When Ba2SrAs2 in P-3m1 (biaxial ε∥ = -1.5%, (0001) plane) is calculated with r2SCAN (remark: without LO-TO splitting), the top zone-centre optical mode is 150 cm^-1.

We ran r2SCAN on ordered In0.75Ga0.25P0.5Sb0.5 in Cm (P = 1 GPa) (remark: without LO-TO splitting) and found that its top zone-centre optical mode is 328 cm^-1.